Computed values

Within rev-vdW-DF2, Al(CH3)ClF adsorbed on Al/Ru-terminated RuAl(110) is found to have a ZPE change on adsorption of 0.01 eV, a q_ads (Bader) of -0.16 e, a work function change upon adsorption at one adsorbate per 1.01 nm² of 0.11 eV and a highest harmonic vibrational frequency of the adsorbate of 3029 cm-1.
RhCl(CO)2/Rh(100) was studied in rev-vdW-DF2 (remark: some starts fell apart, so it may be short-lived), where its ZPE change on adsorption equals -0.03 eV, its q_ads (Bader) equals -0.55 e, its work function change upon adsorption at one adsorbate per 1.16 nm² equals 0.35 eV and its highest harmonic vibrational frequency of the adsorbate equals 1836 cm-1.
Within rev-vdW-DF2, AlH2(MeCp) adsorbed on Al-terminated D023-ZrAl3(110) is found to have a ZPE change on adsorption of 0.03 eV, a q_ads (Bader) of -1.24 e, a work function change upon adsorption at one adsorbate per 1.47 nm² of -0.37 eV and a highest harmonic vibrational frequency of the adsorbate of 3122 cm-1.
Within rev-vdW-DF2, HF on Si-terminated ZrSi2(021) (cell axes c < a < b) is found to have a ZPE change on adsorption of 0 eV, a q_ads (Bader) of -0.20 e, a work function change upon adsorption at one adsorbate per 0.92 nm² of 0.10 eV and a highest harmonic vibrational frequency of the adsorbate of 2236 cm-1.
CH3CH2CH3* on Al-terminated Ni2Al3(10-11) was studied in rev-vdW-DF2, where its ZPE change on adsorption equals -0.01 eV, its q_ads (Bader) equals -0.08 e, its work function change upon adsorption at one adsorbate per 1.21 nm² equals -0.21 eV and its highest harmonic vibrational frequency of the adsorbate equals 2996 cm-1.